| Crystal | Symmetry | Case | Functional | Remark | Result |
|---|---|---|---|---|---|
| bare (10-10) surface of GaN | - | band of the symmetric C-H stretch of CH3 bonded to Si (the lower in wavenumber of 2 such; one mode per cell) at the reacting site after the step SiMe3(NMe2) → SiMe3* + NMe2*, slab model with a cell area of 1.0 nm² | DFT (PBEsol) | the product may have lower forms | average length of the stretching bonds 1.110 Å |
| HfO4Zr | Pc | hydrogen–yttrium defect pair (H(i)–Y(Zr)), total magnetic moment 1 μB for q = -1 and 0 μB for q = -2, metastable configuration at q = -1 | HSE06 hybrid DFT | one charge is never the lowest (negative U); such energies were too low in their lab check | vertical photoluminescence energy for electron capture at charge -1 0.66 eV; E_opt (vertical), electron photoionization to the conduction band from charge -2 4.99 eV |
| amorphous 5:1:3 indium-gallium-zinc oxide | - | O atom (bonded to 2 In and 1 Zn; to 3 In and 1 Zn without the defect; 1.62 Å from the defect) at interstitial H (charge +1; as a hydroxyl; nearest metals In at 2.5 Å, In at 2.6 Å, Zn at 2.6 Å, In at 2.7 Å and Zn at 2.7 Å) | r2SCAN meta-GGA | not checked against measurements; a learned potential made the glass; without the cell's charged background, about 0.2 eV higher per unit of positive charge; with the core hole its sign may differ | O 1s binding energy shift without final-state effects, relative to the O average in the defect-free film -0.19 eV; initial-state chemical shift of the O 1s XPS binding energy from the same atom's defect-free value 0.19 eV |
| wurtzite Zn0.67Mg0.33O(0001) film sandwiched between Rh-terminated RhAl(001) electrodes under short-circuit conditions | - | film thickness: 8 cation planes, alloy order: zigzag minority-cation chains, electrodes: CsCl-type RhAl strained to the film, interfaces: abrupt, single domain | r²SCAN+rVV10 | this method missed its lab check; the electrode is strained by up to 5.8%; includes any change in the interface's bonding | n-type Schottky barrier for P away from the electrode relative to P toward it -0.22 eV; effective screening length λ_eff -0.012 Å |
| InAlP2 (P-4m2) with 6.25% of the P sites occupied by Si (1.4×10²¹ cm⁻³) | - | non-SOC calculation, ordered alloy host at its undoped r2SCAN lattice constants, periodic neutral impurity array | LAK on r²SCAN geometries | not checked against measurements | rigid-band Fermi energy measured downward from the valence band edge of the dopant-free host at matched hole density 0.282 eV; Fermi-level density of states N(E_F) for the same number of holes in rigid host bands 9.7e+21 per eV per cm³ |
| aqueous-phase Si-O bond-breaking reaction between the H2F3⁻ anion and Si(OH)F2-OH | - | associative pathway, 3 additional explicit waters, etchant concentration 1 mol/L | PBE0-D3(BJ)/SMD//B3LYP-D4 | this method missed its lab check | G_rel of the reactant complex (RC) at 25 °C, with the infinitely separated reactants set to zero 2.0 kJ/mol; first transition-state free energy with respect to infinitely separated reactants (silicon–fluorine bond formation and hydrogen transfer, 25 °C) 27.8 kJ/mol; relative Gibbs energy of intermediate 1 (adduct, 25 °C, separated reactants = 0) -7.3 kJ/mol; relative Gibbs energy of TS2 (hydrogen transfer, 25 °C, separated reactants as zero) 12.7 kJ/mol; relative Gibbs energy of the adduct INT2 (25 °C, separated reactants as zero) 2.9 kJ/mol; Gibbs energy ΔG of the Si–O bond-breaking transition state TS3 at 25 °C referenced to infinitely separated reactants 23.9 kJ/mol |
| CH3NC(CH3)NCH(ads) → CH2NC(CH3)NCH(ads) + H(ads) on RuAl(110) with mixed Al/Ru termination | - | - | rev-vdW-DF2 | not checked against measurements | energy change of the surface reaction, each species adsorbed on its own -0.03 eV |
| monoclinic HfO2 | - | iron at an interstitial site, defect charge +2, 2 unpaired electrons, free carriers not included as scatterers, concentration 1×10²⁰ cm⁻³, cell axes with a < b < c | PBEsol (partly with r²SCAN force constants) + T-matrix and Boltzmann transport | the same calculation in r2SCAN missed its lab check on dopants that give free carriers; the defect's scattering is probably a little low; leaves out scattering by the defect's spin or reorientation; the host's anharmonic force constants fit less well than usual; sensitive to a small gap between the defect's levels | lattice thermal conductivity κ_lat in the [100] direction at room temperature 10.8 W/(m K); lattice thermal conductivity along the b axis at room temperature 12.4 W/(m K); lattice thermal conductivity perpendicular to the ab plane at room temperature 9.42 W/(m K) |
| Al_Si substitution at a Si dangling-bond site with two N and one O neighbours, near the Si4O5N2/Si(001) interface | - | 4.1 Å into the a-Si4O5N2 from interface 1 | HSE06 hybrid DFT | one site in one model | net magnetic moment (spin only) in charge state 0 0.00 μB; Al–O bond length, the shortest bond of the Al atom, in charge state 0 1.673 Å; intrinsic atomic orbital (IAO) partial charge of Al in charge state 0 1.38 e |
| low quartz (O2Si) | - | hydrogen–fluorine defect pair (H(i)–F(O)), N↑ − N↓ equivalent to 1 μB at q = +1 and 0 μB at q = 0 | HSE06 hybrid DFT | one charge is never the lowest (negative U) | offset ΔQ of the potential energy curve minima for charge states +1 and 0 5.58 amu^½ Å; largest single-atom relaxation between charge states +1 and 0 0.74 Å |
| tetragonal GeO2 | - | silver replacing germanium, charge 0, spin 1/2, about D2h symmetry, nucleus: Ge with 6 O at 1.82 to 1.92 Å, 3.48 Å from the atom with the most spin, mean of 4 alike | HSE06 hybrid DFT | - | e²qQ/h of ⁷³Ge 29.0 MHz; η_Q 0.41; integrated spin magnetization in the atom's Voronoi volume 0.002 electrons; local p-channel spin population (PAW-sphere projection) 0.001 electrons; d contribution to the site's PAW-sphere spin magnetisation 0.002 electrons |
| IrSi | Pnma | Mo in solid solution, rich limits from the elemental reference phases or the onset of spontaneous vacancy formation, neglecting secondary compound phases | RPBE on r²SCAN geometries | not checked against measurements | Q_int (equilibrium, Ir-rich, from the most stable site) 3.29 eV; Q_int (equilibrium, Si-rich, from the most stable site) 4.28 eV |